Simulation summary

[r²SCAN+rVV10] Pca2₁ Hf0.5Zr0.5O2 with 6.25% Tm on cation sites, compensated by vacancies on 1.56% of O sites, unstressed, one Hf15Zr15Tm2O63 SQS, uniform polarization inversion, SA-type oxygen displacement across the cation planes, Pbcm structure on the path (remark: 4f levels left out): transition-state cell volume normalised by the number of cation sites = 33.05 Å³, calculated VBM–CBM gap (at the transition state) = 3.76 eV
[r²SCAN+rVV10] polar orthorhombic (Pca21) ZrO2 with S on 3.12% of the anion sites, mechanically free, Zr32O62S2 cell, homogeneous polarization reversal along the pathway through the tetragonal polymorph (remark: the tetragonal structure is distorted): transition-state cell volume normalised by the number of cation sites = 35.04 Å³, calculated VBM–CBM gap (at the transition state) = 2.70 eV
[r²SCAN+rVV10] orthorhombic antipolar HfO2 (space group No. 61, Pbca) containing barium on 6.25% of its cation sites and charge-balancing oxygen vacancies on 3.12% of its O sites, in-plane lattice fixed to the polar phase's (111) plane at +2% biaxial strain, most stable orientation of this phase, one Hf30Ba2O62 special quasirandom structure: volume/cation = 34.44 Å³, in-plane film stress, averaged over the two in-plane directions (tensile > 0) = 6.9 GPa